Calculated properties

| Formula | Symmetry | Functional | Plasma frequency ω_p [eV] | Root mean square (RMS) electron velocity on the Fermi surface [×10⁵ m/s] | ρλ [×10⁻¹⁶ Ω m²] | Smallest principal plasma frequency [eV] | Plasma frequency along the direction where it is highest [eV] | Resistivity scaling figure of merit ρλ for the best axis [×10⁻¹⁶ Ω m²] |
|---|---|---|---|---|---|---|---|---|
| Zr₁₀Ga₃Bi₃ | #189 | r2SCAN meta-GGA | 2.40 | 3.14 | 28.8 | 2.11 | 2.88 | 21.3 |
| Mg₄Pd₁₅Sn | #123 | r2SCAN meta-GGA | 3.96 | 3.38 | 13.2 | 3.44 | 4.19 | 12.0 |
| NiZrTe₂ | #64 | r2SCAN+rVV10 | 1.79 | 3.95 | 62.6 | 1.14 | 2.13 | 46.0 |
| Er₃Pt₂Ga₉ | #71 | r2SCAN meta-GGA | 4.10 | 6.52 | 20.4 | 2.87 | 4.66 | 15.7 |
| YPdAs | P-62m | r2SCAN meta-GGA | 1.29 | 3.58 | 114 | 1.00 | 1.73 | 67.7 |
| La₅ScAg₆ | #71 | r2SCAN meta-GGA | 3.14 | 3.51 | 19.2 | 2.97 | 3.32 | 17.3 |
| Ba₂Pt₄InSn | #164 | r2SCAN meta-GGA | 4.78 | 7.61 | 17.5 | 1.09 | 5.81 | 12.0 |
| Y3ScSn2C | Immm | r2SCAN meta-GGA | 0.97 | 4.04 | 231 | 0.78 | 1.14 | 188 |
| Ag4Au3Zn | Immm | r2SCAN meta-GGA | 8.23 | 12.8 | 9.47 | 7.82 | 8.58 | 8.73 |
| SrY₂Ga₆ | #191 | r2SCAN meta-GGA | 3.71 | 5.52 | 21.4 | 3.70 | 3.72 | 19.4 |
| CrRh2Ir5 | I4/mmm | r2SCAN meta-GGA | 7.09 | 5.45 | 5.91 | 6.14 | 7.52 | 5.28 |
| CaIn₂SnBi₂ | #26 | r2SCAN+rVV10 | 3.32 | 5.60 | 27.3 | 2.50 | 4.20 | 18.9 |
| LaPtBi | P63mc | r2SCAN+rVV10 | 0.87 | 2.58 | 218 | 0.58 | 0.98 | 182 |
| NiPt₃Zn₄ | #139 | r2SCAN meta-GGA | 7.07 | 10.7 | 11.0 | 6.22 | 8.53 | 7.56 |
| Sc₂CoAuC | #123 | r2SCAN meta-GGA | 3.23 | 3.70 | 19.6 | 3.09 | 3.29 | 19.5 |
| HfZn₂Si | #123 | r2SCAN meta-GGA | 6.23 | 8.98 | 12.5 | 5.56 | 6.54 | 11.4 |